compound, system, functional, remark, result
0.25 ML O(hcp)/Ru(0001)-(2×2), "N atom (in C6H18HfN3; bonded to 2 C and Hf; one of 2 alike) of the adsorbed product of the step Hf(NMe2)4 → Hf(NMe2)3* + NMe2*, θ = 0.99 nm⁻²", r2SCAN ΔSCF on r2SCAN+rVV10 geometries, "its lab check passed, but had no case like this; the product may have lower forms; the hole is probably overscreened in this small cell", Fermi-referenced N 1s XPS binding energy calibrated to a single measured peak 397.67 eV
"dehydrated a-SiO2 surface carrying free OH groups (1.4 per nm²) alongside strained, exposed Si atoms", "N atom (bonded to 2 C and Si, and to Si of the surface) of intact adsorbed SiMe3(NMe2), θ = 0.69 nm⁻²", r2SCAN ΔSCF on r2SCAN+rVV10 geometries, "its lab check passed, but had no case like this; one small patch, and a learned potential made the glass; the surface is metastable, as it has a lower form", "N 1s binding energy (referenced to the vacuum level of the adsorbate-free surface, calibrated to one measured line) 406.12 eV"
TiN(111)/m-HfO2(001)/TiN(111) stack, N atom (bonded to 6 Ti at 2.05 to 2.13 Å; 1.1 Å into the electrode from the electrode's outer plane) in a stack, PBEsol ΔSCF on r2SCAN geometries, atoms' shifts narrowly missed their lab check; one small model of the interface, "XPS binding energy of N 1s with respect to the Fermi level, calibrated to a single experimental line 397.79 eV; N 1s CLS vs. mean BE inside the electrode 0.46 eV; initial-state contribution to the N 1s core-level shift relative to the mean line inside the electrode 0.33 eV; final-state contribution to the N 1s core-level shift relative to the mean line inside the electrode 0.13 eV"
bare TiN(100) surface, "N atom (bonded to 2 H and C, and to Ti of the surface) of intact adsorbed aniline, θ = 0.86 nm⁻²", PBEsol ΔSCF on r2SCAN+rVV10 geometries, "its lab check passed, but had no case like this", Fermi-referenced N 1s XPS binding energy calibrated to a single measured peak 401.12 eV; binding energy offset of the nitrogen 1s photoemission peak from the substrate's own peak 3.68 eV
β-Si3N4(0001) termination carrying 6.0 NH2 + 6.0 NH per nm², "surface N atom (bonded to H and Si, and to Ti of the adsorbate; donating an H bond to N; 0.1 Å above the adsorbate-free surface's top heavy atom) beside the adsorbed product of the step N-H* + Ti(NMe2)4 → N-Ti(NMe2)3* + HNMe2, θ = 0.67 nm⁻²", HSE06 ΔSCF on r2SCAN+rVV10 geometries, "its lab check passed, but had no case like this; the product may have lower forms", "N 1s binding energy (referenced to the vacuum level of the adsorbate-free surface, calibrated to one measured line) 400.58 eV; binding energy offset of the nitrogen 1s photoemission peak from the substrate's own peak 0.14 eV"
bare C54-TiSi2(001), "N atom (bonded to 2 Si and 2 Ti of the surface) of reacted NO (split into N (on Si and Ti) and O (on Si and Ti)), coverage 0.64 per nm²", r2SCAN ΔSCF on r2SCAN+rVV10 geometries, "its lab check passed, but had no case like this; the thin slab distorts; the surface is metastable, as it has a lower form; other products may be lower", Fermi-referenced N 1s XPS binding energy calibrated to a single measured peak 396.80 eV
"Mo(110), with half a layer of O in threefold hollows (2×1)", "N atom (bonded to 2 H, and to 2 Mo of the surface) of intact adsorbed NH2, coverage 0.89 per nm²", PBEsol ΔSCF on r2SCAN+rVV10 geometries, -, Fermi-referenced N 1s XPS binding energy calibrated to a single measured peak 398.16 eV
hydroxylated α-Al2O3(0001) (15.3 bridging OH/nm²), "N atom (in C9H17N2Zr; bonded to 2 C and Zr; one of 2 alike) of the adsorbed product of the step O-H* + ZrCp(NMe2)3 → O-Zr(C5H5)(NMe2)2* + HNMe2, θ = 0.73 nm⁻²", PBEsol ΔSCF on r2SCAN+rVV10 geometries, "its lab check passed, but had no case like this; the product may have lower forms", "N 1s binding energy (referenced to the vacuum level of the adsorbate-free surface, calibrated to one measured line) 401.40 eV"